Simulation summary

Formula & System & Functional & Remark & ¹⁷O Fermi contact term [MHz] & ¹⁷O dipolar hyperfine coupling T (A∥ = a$_{iso}$ + 2T) [MHz] \\
\hline
monoclinic HfO$_2$ & S$_\text{O}$-W$_\text{Hf}$ associate, charge 0, spin 1, on the O site with 3 Hf at a mean 2.08 Å, about C1 symmetry, nucleus: O with 1 W at 2.10 Å and 3 Hf at 2.13 to 2.25 Å, 2.1 Å from the atom with the most spin & r2SCAN on HSE06 geometries & in a test radical the isotropic part was over 25% off the all-electron value & -5.03 & -2.60 \\